HSE gives interstitial C in rhombohedral Bi2Te3 in R-3m, no. 166 a nearest-neighbour distance dNN of C (neighbour: Te), charge +4 of 2.18 Å, a nearest-neighbour distance dNN of C (neighbour: Te), charge +3 of 2.08 Å, a nearest-neighbour distance dNN of C (neighbour: Te), charge +2 of 2.15 Å and a nearest-neighbour distance dNN of C (neighbour: Te), charge -2 of 2.11 Å.